First-principles data

| Compound | Symmetry | Case | Theory | Remark | Result |
|---|---|---|---|---|---|
| luzonite-type In3GaAs4 | P-43m | holes | HSE06 + SOC | - | 900 K Seebeck coefficient when doped to 1e+18 carriers per cubic centimeter 22 uV/K; 900 K Seebeck coefficient when doped to 1e+19 carriers per cubic centimeter 408 uV/K; 900 K Seebeck coefficient when doped to 1e+20 carriers per cubic centimeter 243 uV/K; 900 K Seebeck coefficient when doped to 1e+21 carriers per cubic centimeter 107 uV/K |
| Ba3Bi2Te2S4 | R-3m | n-type conduction | r2SCAN + SOC | The undoped crystal's own electrons and holes change the coefficient by 10 μV/K or more up to 10¹⁸ per cm³ at 600 K and up to 10¹⁹ at 900 K, and the second set's often at heavier doping and lower temperature too. Those values hang on the gap, and on giving electrons and holes the same relaxation time. r2SCAN usually makes a gap too narrow. HSE06 gives these bands a gap of 0.33 eV | 900 K Seebeck coefficient when doped to 1e+18 carriers per cubic centimeter -134 uV/K; 900 K Seebeck coefficient when doped to 1e+19 carriers per cubic centimeter -166 uV/K; 900 K Seebeck coefficient when doped to 1e+20 carriers per cubic centimeter -101 uV/K |
| Li4Ca(BO3)2 | Pnnm | p-type conduction | HSE06 + SOC | The holes are so heavy that they may hop rather than move in bands, which the calculation assumes | 900 K Seebeck coefficient when doped to 1e+18 carriers per cubic centimeter 920 uV/K; 900 K Seebeck coefficient when doped to 1e+19 carriers per cubic centimeter 722 uV/K; 900 K Seebeck coefficient when doped to 1e+20 carriers per cubic centimeter 523 uV/K; 900 K Seebeck coefficient when doped to 1e+21 carriers per cubic centimeter 324 uV/K |
| HgCd3O4 | Pmn21 | electrons | HSE06 + SOC | - | 900 K Seebeck coefficient when doped to 1e+18 carriers per cubic centimeter -280 uV/K; 900 K Seebeck coefficient when doped to 1e+19 carriers per cubic centimeter -195 uV/K; 900 K Seebeck coefficient when doped to 1e+20 carriers per cubic centimeter -75 uV/K |
| BiInAl2S6 | C2/c | p-type conduction | r2SCAN + SOC | - | 900 K Seebeck coefficient when doped to 1e+18 carriers per cubic centimeter 674 uV/K; 900 K Seebeck coefficient when doped to 1e+19 carriers per cubic centimeter 476 uV/K; 900 K Seebeck coefficient when doped to 1e+20 carriers per cubic centimeter 282 uV/K; 900 K Seebeck coefficient when doped to 1e+21 carriers per cubic centimeter 112 uV/K |
| rhombohedral ErOF | - | n-type conduction | r2SCAN + SOC | - | 900 K Seebeck coefficient when doped to 1e+18 carriers per cubic centimeter -760 uV/K; 900 K Seebeck coefficient when doped to 1e+19 carriers per cubic centimeter -561 uV/K; 900 K Seebeck coefficient when doped to 1e+20 carriers per cubic centimeter -363 uV/K; 900 K Seebeck coefficient when doped to 1e+21 carriers per cubic centimeter -166 uV/K |
| Ca2BiGaO6 | P21/c | n-type conduction | HSE06 + SOC | - | 900 K Seebeck coefficient when doped to 1e+18 carriers per cubic centimeter -556 uV/K; 900 K Seebeck coefficient when doped to 1e+19 carriers per cubic centimeter -360 uV/K; 900 K Seebeck coefficient when doped to 1e+20 carriers per cubic centimeter -175 uV/K |
| Cs2NaTlF6 | Fm-3m | p-type conduction | r2SCAN + SOC | The holes are so heavy that they may hop rather than move in bands, which the calculation assumes | 900 K Seebeck coefficient when doped to 1e+18 carriers per cubic centimeter 917 uV/K; 900 K Seebeck coefficient when doped to 1e+19 carriers per cubic centimeter 719 uV/K; 900 K Seebeck coefficient when doped to 1e+20 carriers per cubic centimeter 520 uV/K; 900 K Seebeck coefficient when doped to 1e+21 carriers per cubic centimeter 320 uV/K |